DFT results

Compound  Symmetry  Functional  Density of states at the Fermi energy [per eV per atom]
NiPdIn4  I4/mcm  r²SCAN  0.43
La4Ag3In2  C2/m  r²SCAN  0.61